DFT results

Calculations on a neutral Nb vacancy (site 2 of 4) in Ta3Nb4VN8 in Cm (32-atom cell, from the pure elements) with DFT-r2SCAN yield a formation energy of 4.02 eV.
With DFT-PBEsol, we obtain for the neutral scandium self-interstitial in ScInGa2O6 in P-3m1, trigonal (supercell size: 30 atoms, reference: pure elements) a formation energy of 2.96 eV.
With SevenNet-l3i5+D3(BJ) (machine-learned potential), we obtain for a neutral vacancy on the barium sublattice in cubic BaF2 in Fm-3m, cubic (24-atom supercell, Ba-rich conditions) a formation energy of 12.53 eV.
Calculations on a neutral Bi-on-Ge antisite in GeBi2Te4 in R-3m (28-atom cell, from the pure elements) with PET-MAD-S 1.6 (machine-learned potential) (remark: doubtful: it includes the strain energy of another functional's geometry) yield a formation energy of -0.30 eV.
With DFT-PBE, we obtain for the neutral magnesium self-interstitial in CaMg14Nb in P-6m2, hexagonal (supercell size: 48 atoms, reference: pure elements) (remark: doubtful: it includes the strain energy of another functional's geometry) a formation energy of 1.61 eV.
With DFT (LDA), we obtain for a neutral vacancy on the hydrogen sublattice (next to 2 Ga) in AlGaH6 in Imma, orthorhombic (supercell size: 32 atoms, reference: pure elements) a formation energy of 0.83 eV.
Calculations on a neutral Rb vacancy in RbO3Cl in R3m (35-atom cell, from the pure elements) with DFT-PBE yield a formation energy of 5.00 eV.
Calculations on neutral tantalum on the titanium site in TaTiC2 in P4/mmm, tetragonal (supercell size: 32 atoms, reference: pure elements) with PET-OMat-S (machine-learned potential) yield a formation energy of 0.58 eV.
With DFT-PBE, we obtain for the neutral hydrogen interstitial in InGa3N4 in Amm2, orthorhombic (-0.5% biaxial strain in the (010) plane (cubic {110}), 32-atom supercell, referenced to the pure elements) a formation energy of 1.62 eV.
Calculations on a neutral single vacancy in fcc Ru (supercell size: 27 atoms, reference: pure elements) with SevenNet-l3i5 (machine-learned potential) yield a formation energy of 1.70 eV.
Calculations on neutral lithium on the silicon site (next to 3 Li and 4 Si) in Li2ZnSi3 in Cm, monoclinic (supercell size: 24 atoms, reference: pure elements) with PW91 (remark: doubtful: it includes the strain energy of another functional's geometry) yield a formation energy of 0.21 eV.
Calculations on a neutral Al vacancy in AlB3P2Sb2 in Cmm2 (32-atom cell, from the pure elements) with DFT-r2SCAN yield a formation energy of 0.76 eV.